Simulation summary

Task: estimate the SevenNet-l3i5 (machine-learned potential) result for the (100) facet of rhodium monoarsenide (#62) (d_slab = 11.2 Å).
Answer: surface energy per unit area 0.99 J m-2

Task: estimate the PBEsol result for BiLuO2 (#166).
Answer: DOS within ~0.2 eV of EF 0.129 states/eV per atom

Q: What does HSE06 give for the (11-20) facet of trihafnium tetranitride (#166) (d_slab = 5.1 Å)?
A: The ionisation energy is 3.68 eV.

Q: What does HSE06 give for the (100) facet of AgCdCsTe2 (#119) (d_slab = 6.8 Å)?
A: The surface energy per unit area is 0.31 J m-2.